Calculated properties

Co(0001) (clean surface), surface Co atom (bonded to 9 Co, and to C and O of the adsorbate; level with the adsorbate-free surface's top heavy atom; one of 2 alike) beside intact adsorbed CoCp(CO)2, adsorbed at a surface density of 1.19 × 10¹⁴ per cm² | r2SCAN ΔSCF on r2SCAN+rVV10 geometries (remark: its lab check passed, but had no case like this; about the mean of a spin-split line) | Co 2p3/2 binding energy shift relative to the substrate peak: -0.02 eV | initial-state Co 2p3/2 chemical shift referenced to the substrate signal: -0.09 eV | relaxation contribution to the Co 2p3/2 chemical shift with respect to the substrate peak: 0.07 eV
Cu(111) (clean surface), Co atom (in C6H5CoO; bonded to 6 C, and to 3 Cu of the surface) of the adsorbed product of the step CoCp(CO)2 → Co(C5H5)(CO)* + CO*, adsorbed at a surface density of 1.14 × 10¹⁴ per cm² | r2SCAN ΔSCF on r2SCAN+rVV10 geometries (remark: not checked against measurements; not fully relaxed in its magnetic state; the product may have lower forms; less sure for a transition metal in a compound) | core-level Co 2p3/2 binding-energy shift (relative to Co bonded to 7 C in gaseous CoCp(CO)2, after adding the adsorbate-free surface's work function): -3.09 eV | initial-state part of the Co 2p3/2 shift (relative to Co bonded to 7 C in gaseous CoCp(CO)2, after adding the adsorbate-free surface's work function): 0.20 eV | final-state (screening) part of the Co 2p3/2 shift (relative to Co bonded to 7 C in gaseous CoCp(CO)2, after adding the adsorbate-free surface's work function): -3.29 eV